Calculated properties

When a freestanding (001)-oriented Hf0.5Zr0.5O2 thin film 4 cation layers thick, cut from the ferroelectric orthorhombic Pca2_1 phase (alternating hafnium and zirconium planes, polar c axis, oxygen replaced with fluorine in a 1:2 ratio, 2 O replaced for every 26 Å² of each face, faces designated by the polarization as cut) is calculated with HSE06 on r2SCAN+rVV10 geometries (remark: not checked against measurements; the film left that phase as it relaxed, and what it became depends on the search; rough, as the bare film leaves this phase), the energy change from the bare film (per O replaced by 2 F, taking up HF and giving off H2O, negative if favorable) is -2.364 eV.
When a freestanding (110)-oriented tetragonal HfO2 (P42/nmc) thin film with a thickness of 6 cation layers ((a, b, c) = (3.6, 3.6, 5.2) Å for indexing, 2:1 F-for-O exchange on both faces, 1 O replaced per face per 26 Å² cell) is calculated with PBEsol on r2SCAN+rVV10 geometries (remark: not checked against measurements; it may have no barrier to the lower form; the bare film was held to its symmetry; only metastable), the energy change from the bare film (per O replaced by 2 F, taking up HF and giving off H2O, negative if favorable) is -2.498 eV.
We ran one-shot HSE06 on r2SCAN+rVV10 orbitals and geometries on a freestanding (011)-oriented ZrO2 thin film 8 cation layers thick, cut from the ferroelectric orthorhombic Pca2_1 phase (substitutions of 2 N for 3 O on both sides, 1 per 38 Å² cell on each, polar c-axis) (remark: not checked against measurements; includes the effect of the field from its faces' net charge; it may have no barrier to the lower form; rough, as the bare film leaves this phase; only metastable) and found that its energy change from the bare film (per 3 O replaced by 2 N, taking up NH3 and giving off H2O, negative if favorable) is 4.791 eV.